First-principles data

Formula	Symmetry	System	Functional	Result
neodymium scandium silicide NdScSi	I4/mmm	V$_{\mathrm{Sc}}^{0}$, Sc-rich chemical potentials	r²SCAN	formation energy without structural relaxation 2.35 eV; change in the non-4f part of the net moment -2.6 μ_B
cuprite Cu$_{2}$O	-	N$_{\mathrm{O}}$-Na$_{\mathrm{Cu}}$ pair	HSE06	E(0/−) - E$_{VBM}$ 1.17 eV; E$_{CBM}$ - E(0/−) 0.86 eV
orthorhombic Bi$_{2}$SiO$_{5}$	Cmc2$_{1}$	-	r²SCAN	mean atomic volume 14 Å3/atom
CaNiSn2	Cmcm	(001) surface, ending in Sn over CaNi	r²SCAN	WF 4.2 eV
Y$_{3}$CuGeSe$_{7}$	P6$_{3}$	Zr$_{\mathrm{Y}}$	HSE06	E(+/0) - E$_{VBM}$ 1.62 eV; E$_{CBM}$ - E(+/0) 0.44 eV
α-Hf$_{2}$O(PO$_{4}$)$_{2}$(001) surface	-	outermost layer HfO$_{3}$, subsurface OP, from the bulk band edges	r²SCAN	ionization potential 6.7 eV
calcium ruthenium oxide Ca$_{4}$Ru$_{2}$O$_{9}$	P2$_{1}$/c	(10$\bar{1}$) facet, outermost layer 3 O, subsurface CaRu$_{2}$, from the bulk band edges	r²SCAN	ionization potential 5.1 eV
orthorhombic LaInO$_{3}$	Pnma	V$_{\mathrm{In}}$, in the growth limit that most favours this defect	r²SCAN with HSE06 band edges	defect formation energy of the +3 charge state for E$_{F}$ at the valence band edge 3.01 eV; defect formation energy of the +2 charge state for E$_{F}$ at the valence band edge 3.47 eV; defect formation energy of the +1 charge state for E$_{F}$ at the valence band edge 4.14 eV; defect formation energy of the 0 charge state for E$_{F}$ at the valence band edge 5.38 eV; defect formation energy of the -1 charge state for E$_{F}$ at the valence band edge 6.55 eV; defect formation energy of the -2 charge state for E$_{F}$ at the valence band edge 7.55 eV
AgV(SO$_{4}$)$_{2}$(10$\bar{1}$4) surface	R$\bar{3}$	outermost layer O, subsurface O and O, from the bulk band edges	r²SCAN+U	EA 5.2 eV
iron niobium sulfide FeNb$_{3}$S$_{6}$	P6$_{3}$22	(10$\bar{1}$1) facet, outermost layer Nb, subsurface S, S, Nb, S and Fe and, on the other side, outermost layer S, subsurface S, Nb, S, S, Nb, S, S, Nb, S and Fe	r²SCAN	γ$_{avg}$ 1.35 J/m²; mean direction-averaged surface stress (tensile positive) 0.5 N/m
lanthanum zinc nitride La$_{3}$ZnN	R$\bar{3}$c	(0001) facet, outermost layer half a layer of N, subsurface La$_{3}$Zn	r²SCAN+rVV10	shift of the outer N atoms toward the vacuum, relative to the slab midplane -0.72 Å
copper zinc aluminum telluride CuZn$_{2}$AlTe$_{4}$	I$\bar{4}$2m	Si$_{\mathrm{Al}}$	r²SCAN+rVV10 with HSE06 band edges	emission bandwidth at 300 K for hole capture by a center of charge 0 0.27 eV